Calculated properties

Q: What does r²SCAN+rVV10 give for a-Al0.63Zr0.3Ti0.07Ox (remark: a learned potential made the glass)?
A: The density is 4.039 g/cm³, the Young's modulus is 144 GPa, the mean coordination of the cations is 5.25, the mean bond length is 1.943 Å and the formation energy is -3.35 eV/atom.

Q: What does r²SCAN+rVV10 give for a-Hf0.88Ta0.07Si0.05Ox (remark: a learned potential made the glass)?
A: The density is 9.110 g/cm³, the Young's modulus is 141 GPa, the mean coordination of the cations is 6.21, the mean bond length is 2.081 Å and the formation energy is -3.63 eV/atom.

Task: estimate the r²SCAN+rVV10 result for a-Se0.8Ga0.13Ag0.07 (remark: a learned potential made the glass).
Answer: density 4.816 g/cm³, Young's modulus 21.6 GPa, mean coordination 2.74, mean bond length 2.466 Å and formation energy -0.126 eV/atom

Q: What does r²SCAN+rVV10 give for a-Se0.94As0.06 (remark: a learned potential made the glass)?
A: The density is 4.212 g/cm³, the Young's modulus is 11.6 GPa, the mean coordination is 2.06, the mean bond length is 2.367 Å and the formation energy is 0.0780 eV/atom.

Q: What does r²SCAN+rVV10 give for a-In0.56Zn0.34Ge0.1Ox (remark: a learned potential made the glass)?
A: The density is 6.317 g/cm³, the Young's modulus is 103 GPa, the mean coordination of the cations is 5.11, the mean bond length is 2.086 Å and the formation energy is -1.71 eV/atom.

Q: What does r²SCAN+rVV10 give for amorphous Hf54Zr35La11 oxide (remark: a learned potential made the glass)?
A: The density is 7.521 g/cm³, the Young's modulus is 119 GPa, the mean coordination of the cations is 6.36, the mean bond length is 2.156 Å and the formation energy is -3.71 eV/atom.

Task: estimate the r²SCAN+rVV10 result for amorphous Si81Al19 oxynitride with 73% N (remark: a learned potential made the glass).
Answer: density 2.974 g/cm³, Young's modulus 210 GPa, mean coordination of the cations 4.04, mean bond length 1.751 Å and formation energy -1.56 eV/atom

Q: What does r²SCAN+rVV10 give for a-La0.4Sr0.35Zr0.17Hf0.08Ox (remark: a learned potential made the glass)?
A: The density is 5.691 g/cm³, the Young's modulus is 75.6 GPa, the mean coordination of the cations is 6.15, the mean bond length is 2.404 Å and the formation energy is -3.50 eV/atom.

Q: What does r²SCAN+rVV10 give for a-Se0.62Ge0.31Sb0.07 (remark: a learned potential made the glass)?
A: The density is 4.413 g/cm³, the Young's modulus is 17.6 GPa, the mean coordination is 2.69, the mean bond length is 2.432 Å and the formation energy is -0.191 eV/atom.

Q: What does DFT (r2SCAN) give for W0.59Cu0.29Al0.12 metallic glass (remark: a learned potential made the glass)?
A: The density is 14.54 g/cm³, the mean coordination is 12.4, the mean bond length is 2.763 Å and the formation energy is 0.319 eV/atom.

Q: What does r²SCAN+rVV10 give for a-Zn0.66Ga0.22In0.06Si0.06Ox (remark: a learned potential made the glass)?
A: The density is 5.380 g/cm³, the Young's modulus is 91.9 GPa, the mean coordination of the cations is 4.33, the mean bond length is 1.960 Å and the formation energy is -1.79 eV/atom.

Task: estimate the r²SCAN+rVV10 result for amorphous boron silicon oxynitride (B0.53Si0.47O0.694N0.694) (remark: a learned potential made the glass).
Answer: density 2.352 g/cm³, Young's modulus 113 GPa, mean coordination of the cations 3.42, mean bond length 1.567 Å and formation energy -1.77 eV/atom

Task: estimate the r²SCAN+rVV10 result for a-Sn0.7Ga0.3Ox (remark: a learned potential made the glass).
Answer: density 6.225 g/cm³, Young's modulus 119 GPa, mean coordination of the cations 5.52, mean bond length 2.024 Å and formation energy -1.80 eV/atom

Task: estimate the r²SCAN+rVV10 result for amorphous Al37Hf35Zr28 oxynitride with 12% N (remark: a learned potential made the glass).
Answer: density 6.420 g/cm³, Young's modulus 157 GPa, mean coordination of the cations 5.68, mean bond length 2.041 Å and formation energy -3.26 eV/atom

Q: What does r²SCAN+rVV10 give for a-Hf0.93Sr0.07Ox (remark: a learned potential made the glass)?
A: The density is 9.187 g/cm³, the Young's modulus is 152 GPa, the mean coordination of the cations is 6.55, the mean bond length is 2.154 Å and the formation energy is -3.72 eV/atom.

Task: estimate the r²SCAN+rVV10 result for a-Hf0.37Zr0.32Ta0.31Ox (remark: a learned potential made the glass).
Answer: density 7.535 g/cm³, Young's modulus 123 GPa, mean coordination of the cations 6.25, mean bond length 2.076 Å and formation energy -3.46 eV/atom

Task: estimate the r²SCAN+rVV10 result for amorphous Hf51W23La17Al9 oxide (remark: a learned potential made the glass).
Answer: density 7.650 g/cm³, Young's modulus 94.6 GPa, mean coordination of the cations 6.16, mean bond length 2.128 Å and formation energy -3.29 eV/atom

Task: estimate the r²SCAN+rVV10 result for amorphous zirconium titanium oxide (Ti/(Zr+Ti) = 0.11) (remark: a learned potential made the glass).
Answer: density 5.391 g/cm³, Young's modulus 140 GPa, mean coordination of the cations 6.53, mean bond length 2.118 Å and formation energy -3.62 eV/atom

Q: What does r²SCAN+rVV10 give for a-Zr0.89Ta0.11Ox (remark: a learned potential made the glass)?
A: The density is 5.891 g/cm³, the Young's modulus is 135 GPa, the mean coordination of the cations is 6.57, the mean bond length is 2.126 Å and the formation energy is -3.58 eV/atom.

Task: estimate the r²SCAN+rVV10 result for a-HfTiZrSiOx (Hf:Ti:Zr:Si = 66:20:8:6) (remark: a learned potential made the glass).
Answer: density 7.771 g/cm³, Young's modulus 141 GPa, mean coordination of the cations 6.24, mean bond length 2.064 Å and formation energy -3.59 eV/atom

Q: What does a learned potential give for amorphous Si95Al5 oxide?
A: The density is 2.218 g/cm³, the number density is 66.64 atoms/nm³ and the mean coordination of the cations is 3.993.

Q: What does r²SCAN+rVV10 give for a-Te0.68Ge0.32 (remark: a learned potential made the glass)?
A: The density is 5.458 g/cm³, the Young's modulus is 22.0 GPa, the mean coordination is 2.74, the mean bond length is 2.696 Å and the formation energy is 0.0617 eV/atom.

Q: What does r²SCAN+rVV10 give for a-Ge0.44Se0.39Te0.17 (remark: a learned potential made the glass)?
A: The density is 4.847 g/cm³, the Young's modulus is 24.2 GPa, the mean coordination is 2.88, the mean bond length is 2.525 Å and the formation energy is -0.0841 eV/atom.

Task: estimate the r²SCAN+rVV10 result for a-Si0.71Y0.29Ox (remark: a learned potential made the glass).
Answer: density 3.179 g/cm³, Young's modulus 79.6 GPa, mean coordination of the cations 4.68, mean bond length 1.894 Å and formation energy -3.21 eV/atom